{"formula": "monoclinic K₂As₄S₇", "sg": "C2/c", "case": "in the K₂Sb₄S₇ lattice", "xc": "MS2", "mean electron mass [electron masses]": 0.90}
{"formula": "orthorhombic IrCo₅ intermetallic", "sg": "Amm2", "case": "pressurized to 3 GPa", "xc": "DFT (PBE)", "volume [Å³ per atom]": 11.4}
{"formula": "Fe2CoPt", "sg": "Cmmm", "xc": "TPSS", "net moment [μB per atom]": 1.84}
{"formula": "triclinic SrFe₂P₄O₁₄", "sg": "P1̄", "case": "magnetic moments reversed on every other (001) plane", "xc": "DFT (PBE)", "remark": "doubtful: it includes the strain energy of another functional's geometry", "energy relative to the ferromagnetic start [meV per Fe atom]": -27.83}
{"formula": "orthorhombic ordered NiGe₀.₅Si₀.₅", "sg": "Pmn2₁", "case": "uniaxial [100] strain of -2.4%", "xc": "SevenNet-0 (machine-learned potential)", "volume [Å³ per atom]": 12.9}
{"formula": "FeCoNi", "sg": "P3m1", "case": "+2% uniaxial strain along [0001], other dimensions held", "xc": "DFT (PBEsol)", "mean distance to the nearest neighbour [Å]": 2.457, "shortest distance from Co to its first shell of neighbours [Å]": 2.457, "longest distance from Co to its first shell of neighbours [Å]": 2.534}
{"formula": "ordered VS₁.₅Se₀.₅", "case": "2D sheet", "xc": "DFT (PBE)", "density of states within about 0.2 eV of the Fermi level [states/eV per atom]": 0.708, "spin polarisation near the Fermi level [%]": -3.53, "largest spin moment on one atom [μB]": 0.256}
{"formula": "tetragonal Co₂Cu intermetallic", "sg": "I4/mcm", "xc": "DFT (PBE)", "density of states within about 0.2 eV of the Fermi level [states/eV per atom]": 1.078, "spin polarisation near the Fermi level [%]": -69.29, "largest spin moment on one atom [μB]": 1.687}
{"formula": "monoclinic sodium beryllium oxide Na₂Be₂O₃", "sg": "P2₁/c", "case": "[001]–[010] shear strain: +2.25%", "xc": "CHGNet 0.3.0 (machine-learned potential)", "energy relative to the unstrained cell [meV/atom]": 1.044, "shear stress [GPa]": 1.617}
{"formula": "GeSi2C3", "sg": "P63mc", "case": "-1.6% biaxial strain in the (11-20) plane", "xc": "GFN1-xTB (tight binding)", "mean electron mass [electron masses]": 0.61}
{"formula": "cubic perovskite KGeI₃", "xc": "DFT (PBEsol)", "shear modulus (Hill average) [GPa]": 11.91, "Young's modulus (Hill average) [GPa]": 30.09, "elastic constant C11 [GPa]": 49.34, "elastic constant C12 [GPa]": 7.09, "elastic constant C44 [GPa]": 7.96}
{"formula": "magnesium aluminum hydride MgAl₂H₈", "case": "2D sheet, under an in-plane biaxial strain of +1%", "xc": "DFT (PBEsol)", "ionization potential [eV]": 7.71}